## WRe4C2N (P-6m2, hexagonal)
the RPA on the bulk modulus (on r²SCAN's orbitals) results
bulk modulus by the RPA: 402 GPa

## Hf4TiC5 (I4/m, tetragonal)
the RPA on the bulk modulus (on r²SCAN's orbitals) results
bulk modulus by the RPA: 250 GPa

## Tc2ZnSi3 (C2/c)
the RPA on the bulk modulus (on r²SCAN's orbitals) results
bulk modulus by the RPA: 205 GPa

## Zr2TiVMo4N3 (P4/mmm)
the RPA on the bulk modulus (on r²SCAN's orbitals) results
bulk modulus by the RPA: 248 GPa

## Ti4N5 (I4/m, tetragonal)
the RPA on the bulk modulus (on r²SCAN's orbitals) results
bulk modulus by the RPA: 245 GPa

## Zr2Ir6B (Fm-3m)
the RPA on the bulk modulus (on r²SCAN's orbitals) results
bulk modulus by the RPA: 287 GPa

## PbSn3Te4 (Pm-3m, cubic)
the RPA on the bulk modulus (on r²SCAN's orbitals) results
bulk modulus by the RPA: 47 GPa

## Th3SeS2 (P-3m1, trigonal)
the RPA on the bulk modulus (on r²SCAN's orbitals) results
bulk modulus by the RPA: 122 GPa

## Nb3MoN4 (P-6m2, hexagonal)
the RPA on the bulk modulus (on r²SCAN's orbitals) results
bulk modulus by the RPA: 338 GPa

## Th3Ga2P2 (R-3m, rhombohedral)
the RPA on the bulk modulus (on r²SCAN's orbitals) results
bulk modulus by the RPA: 116 GPa

## Sc2PdGe (P21/m)
the RPA on the bulk modulus (on r²SCAN's orbitals) results
bulk modulus by the RPA: 104 GPa

## Mg2Rh5AlB2 (P4/mbm, tetragonal)
the RPA on the bulk modulus (on r²SCAN's orbitals) results
bulk modulus by the RPA: 192 GPa

## CoAl3 (C2/m, monoclinic)
the RPA on the bulk modulus (on r²SCAN's orbitals) results
bulk modulus by the RPA: 113 GPa

## La3Th3PaO13 (R3, rhombohedral)
the RPA on the bulk modulus (on r²SCAN's orbitals) results
bulk modulus by the RPA: 174 GPa

## Nb3N (C2221, orthorhombic)
the RPA on the bulk modulus (on r²SCAN's orbitals) results
bulk modulus by the RPA: 228 GPa

## Sc3GeSe2 (Immm, orthorhombic)
the RPA on the bulk modulus (on r²SCAN's orbitals) results
bulk modulus by the RPA: 86 GPa